Calculated properties

Task: estimate the r2SCAN meta-GGA result for IrNi2Pd3 in Amm2.
Answer: density of states N(E) averaged over approximately E_F ± 0.4 eV 1.018 states/eV per atom, spin polarization near the Fermi level -41.17 %, highest spin moment of any atom 1.105 μB and mixing energy relative to IrNi5 and IrPd5 in the Amm2 structure -2.867 meV/atom

Task: estimate the AM05 result for hexagonal Co3Si in P6_3/mmc.
Answer: density of states N(E) averaged over approximately E_F ± 0.4 eV 1.387 states/eV per atom